| formula | space group | system | theory | result |
|---|---|---|---|---|
| rhombohedral IrTe6Br3 | R-3c | uniaxially strained by +1.5% along [0001], zero transverse strain | r2SCAN+rVV10 | avg. NN distance r_NN 2.760 Å; smallest first-neighbour distance of iridium 2.683 Å; maximum distance from Ir to its first-shell neighbors 2.683 Å |
| hexagonal Ni5Cu | P-6m2 | (0001)-plane biaxial strain: -0.75% | PBEsol | ΔE vs. the undeformed cell 1.462 meV atom⁻¹; mean biaxial stress (tension positive) -3.285 GPa |
| hexagonal YCu3B2 | P6/mmm | - | HSE06 | average volume per atom 12.0 Å3/atom |
| trigonal TiTa2S2Se4 | P3m1 | - | r2SCAN+D3(BJ) | density of states N(E) averaged over approximately E_F ± 0.2 eV 0.693 states/eV per atom |